Calculated properties

Q: What does PBEsol ΔSCF on r2SCAN+rVV10 geometries give for an F atom (bonded to B; accepting an H bond from N, accepting an H bond from O) of intact adsorbed BF3 on HfO₂(001) (monoclinic, aminated, 3.8 bridging NH₂ + 3.8 bridging OH per nm²) (at a coverage of 0.95/nm²) (remark: its lab check passed, but had no case like this; the surface is metastable, as it has a lower form)?
A: The core-level F 1s binding energy (from the vacuum level of the adsorbate-free surface, calibrated to one measured line) is 690.68 eV.